Crystal & Space group & Case & Theory & Remark & on-site force constant along the stiffest axis (all other atoms fixed) [eV/Å²] & on-site IFC (intermediate axis, other atoms fixed) [eV/Å²] & on-site force constant along the softest direction (all other atoms fixed) [eV/Å²] \\
\hline
monoclinic HfO$_{2}$ & P2$_{1}$/c, no. 14 & complex of a substitutional carbon impurity at the oxygen site and a substitutional carbon impurity at the oxygen site, charge -2, at a 4-fold site of O and a 3-fold site of O, C1 symmetry, atom: one of the defect's two C, with 1 C and 4 Hf as neighbours & r2SCAN meta-GGA & - & 25.9 & 24.8 & 13.7 \\
diamond cubic Si & - & complex of a substitutional carbon atom and interstitial cobalt, charge 0, C2v symmetry, atom: the defect's C, with 4 Si as neighbours & r2SCAN meta-GGA & further local modes may be missing & 15.3 & 14.8 & 13.3 \\
β-Si$_{3}$N$_{4}$ & - & complex of a substitutional hafnium impurity at the silicon site and a substitutional phosphorus impurity at the silicon site, charge +1, C1 but nearly Cs symmetry, atom: the defect's P, with 4 N as neighbours & r2SCAN meta-GGA & - & 50.7 & 46.3 & 45.0 \\
α-quartz SiO$_{2}$ & P3$_{2}$21, no. 154 & complex of a substitutional carbon impurity at the silicon site and a substitutional hafnium impurity at the silicon site, charge 0, C1 symmetry, atom: the defect's C, with 4 O as neighbours & r2SCAN meta-GGA & the structure may be metastable in r2SCAN & 43.9 & 39.2 & 35.8 \\
4H-SiC & - & complex of a substitutional gallium impurity at the silicon site and interstitial oxygen, 4H polytype, charge +1, Cs symmetry, atom: the defect's O, with 1 C, 1 Si and 1 Ga as neighbours & r2SCAN meta-GGA & - & 55.0 & 15.9 & 4.27 \\
c-In$_{2}$O$_{3}$ & - & complex of interstitial fluorine and interstitial hydrogen, charge 0, C1 symmetry, atom: the defect's F, with 3 In and 3 O as neighbours & r2SCAN meta-GGA & - & 17.4 & 6.68 & 2.00 \\
monoclinic ZrO$_{2}$ & - & complex of a substitutional carbon impurity at the oxygen site and a substitutional carbon impurity at the oxygen site, charge -2, at a 4-fold site of O and a 3-fold site of O, C1 symmetry, atom: one of the defect's two C, with 1 C and 4 Zr as neighbours & r2SCAN meta-GGA & - & 26.3 & 23.3 & 12.9 \\
α-Al2O3 & R-3c & N on O's site next to a vacancy of Al, charge +4, C1 symmetry, atom: the defect's N, with 3 O as neighbours & r2SCAN meta-GGA & - & 89.1 & 55.8 & 15.4 \\
wurtzite GaN & P6$_{3}$mc, no. 186 & complex of interstitial hydrogen and a native nitrogen interstitial, charge +1, C1 symmetry, atom: the defect's N, with 1 H, 1 N and 2 Ga as neighbours & r2SCAN meta-GGA & - & 51.3 & 40.9 & 18.2 \\